Computed values

Within r2SCAN on r2SCAN+rVV10 geometries, a Wulff-shaped particle of θ (C2/m) Al2O3 (with water at a chemical potential of -1.5 eV from a free molecule's energy at 0 K, from bulk and surface energies alone) (remark: the same calculation in r2SCAN+rVV10 missed its lab check) is found to have an equivalent sphere diameter below which it is more stable than the α (corundum, R-3c) phase (at that phase's density) of 4.0 nm. Within HSE06 on r2SCAN geometries, an O atom (bonded to 2 In and 1 Ga; 3.39 Å from the defect) at an O vacancy holding one H (charge +1; as H on metal; the missing O was bonded to 2 In and 1 Ga; nearest metals Ga at 1.8 Å, In at 2.6 Å, In at 2.6 Å, Ga at 2.9 Å and In at 3.6 Å) in amorphous In-Ga oxide (In:Ga = 3:1) (remark: such values missed their lab check; a learned potential made the glass) is found to have a C_Q (e²qQ/h) of ¹⁷O of 4.83 MHz. Within r2SCAN+rVV10, a vacuum-separated Hf₀.₅Zr₀.₅O₂ (101) slab containing 12 cation layers and constructed from the monoclinic structure (space group P21/c) (Hf and Zr in alternate planes, bare) (remark: not checked against measurements) is found to have an average nearest-neighbour bond length in cation plane 1 counted inwards from the surface (mean of upper and lower faces) of 2.027 Å, an average nearest-neighbour bond length in cation plane 2 counted inwards from the surface (mean of upper and lower faces) of 2.113 Å, an average nearest-neighbour bond length in cation plane 3 counted inwards from the surface (mean of upper and lower faces) of 2.132 Å, an average nearest-neighbour bond length in cation plane 4 counted inwards from the surface (mean of upper and lower faces) of 2.133 Å, an average nearest-neighbour bond length in cation plane 5 counted inwards from the surface (mean of upper and lower faces) of 2.133 Å and an average nearest-neighbour bond length in cation plane 6 counted inwards from the surface (mean of upper and lower faces) of 2.133 Å. Within a collision-limit estimate on ωB97M-V//PBE0-D3(BJ), the gas-phase reaction Zr(OMe)4(PMe3) → Zr(OMe)4 + PMe3 (remark: not checked against measurements; at the collision or kT/h limit) is found to have a log10 of an upper bound on the high-pressure rate constant in s⁻¹ at 300 °C of 13.1. A v_O-N_O pair in rutile GeO₂ in P4₂/mnm (charge +2, spin 1/2, about C2v symmetry, nucleus: Ge with 4 O at 1.76 to 1.88 Å and 1 N at 1.86 Å, 1.86 Å from the atom with the most spin, mean of 2 alike) was studied in HSE06 (remark: the isotropic part lacks core polarization), where its a_iso(⁷³Ge) equals 22.4 MHz and its uniaxial part (A∥ − A_iso)/2 of the Ge-73 hyperfine tensor equals 0.49 MHz. An N atom (bonded to C) of intact adsorbed CN on adsorbate-free Cu (111) facet (coverage 1.14 per nm²) was studied in RPBE ΔSCF on r2SCAN+rVV10 geometries (remark: not checked against measurements), where its N 1s CLS relative to N coordinated to 3 H in an isolated NH₃ molecule, with the pre-adsorption surface work function added equals -4.47 eV. one Re atom on free-standing pristine monolayer 1H-MoTe2 was studied in r2SCAN+rVV10 (remark: not checked against measurements), where its activation energy for penetration of the sheet from its lowest-energy site equals 3.62 eV. dissociative electron capture by gaseous GeOF₂ to give GeF₂⁻ and atomic oxygen was studied in PBE0-D3(BJ)//ωB97X-D3(BJ) (remark: not checked against measurements), where its thermodynamic threshold energy at 0 K equals 1.99 eV. TiO₂:Ge (rutile, 1 Ge_Ti in 8 f.u.) ((110) film clamped to the lattice of SnO2, space group P1, the ideal rutile cell's axes a ≤ b) was studied in r2SCAN+rVV10 (remark: not checked against measurements; for one orientation of the dopants; undoped rutile TiO2 comes out much too soft; includes local shifts around the defects), where its average polar displacement of Ti along a equals 0.033 Å, its b component of the average Ti polar displacement equals 0.039 Å and its average polar shift of Ti in the c direction equals 0.120 Å. The etch step *PtF + *F → PtF2(g) (the Pt is an adatom, and takes F from the terrace) on (111) surface of platinum carrying 3.7 F per nm² on the terrace (1.07 nm² cell) was studied in r2SCAN+rVV10 (remark: not checked against measurements; its electronic state is in doubt; the open-shell product is less sure), where its ΔE to the separated products equals 2.68 eV and its desorption energy of the gas-phase product from its most stable adsorbed configuration found equals 3.09 eV. MoCl5 adsorbed on a full inhibitor layer of isopropanol (bound by iPrOH → C3H7O* + ½ H2; 4.0 per nm²), less one molecule per cell, on bare (110) face of tungsten (1.48 nm² cell) was studied in r2SCAN+rVV10, where its minimum Cl(molecule)–W(surface) distance equals 2.44 Å, its minimum Mo(molecule)–W(surface) distance equals 2.59 Å, its precursor Mo height relative to the top of the undisturbed layer (highest heavy atom) equals -1.5 Å and its q_Bader of the adsorbed molecule equals -2.06 e. Within r2SCAN+rVV10, single Ag atom on freestanding 1H-phase MoS₂ monolayer with both S atoms removed from each of two neighbouring columns (where it lands) (remark: this method missed its lab check) is found to have a distance of the atom from the monolayer mid-plane of 2.19 Å.